Computed values

[PBEsol] rhombohedral CoMo2RuTa4 (R-3m, No. 166), (0001) biaxial strain, ε = +2%: out-of-plane strain ε⊥ for the (0001) orientation = -1.706 %
[PBEsol] rhombohedral Co3RuSi4 (R3, No. 146), (0001) biaxial strain, ε = +1%: out-of-plane strain ε⊥ for the (0001) orientation = -0.806 %
[r2SCAN+D3(BJ)] trigonal Mo2S5Se3W2 (P3m1, No. 156), (0001) biaxial strain, ε = +2.4%: out-of-plane strain ε⊥ for the (0001) orientation = -0.963 %
[PBEsol] MnZnO3 (R32), +3% biaxial strain in the (0001) plane: out-of-plane strain ε⊥ for the (0001) orientation = -2.790 %
[PBEsol] rhombohedral Co6Cu (R-3m, No. 166), (0001) biaxial strain, ε = -2%: out-of-plane strain ε⊥ for the (0001) orientation = 1.107 %
[PBE+D3(BJ)] trigonal MoS2Se2Ta (P3m1, No. 156), (0001) biaxial strain, ε = +3%: out-of-plane strain ε⊥ for the (0001) orientation = -0.847 %
[PBEsol] hcp platinum, (0001) biaxial strain, ε = +1.5%: out-of-plane strain ε⊥ for the (0001) orientation = -1.640 %
[PBEsol] InGaAl4N6 (P3m1), +1.5% biaxial strain in the (0001) plane: out-of-plane strain ε⊥ for the (0001) orientation = -0.850 %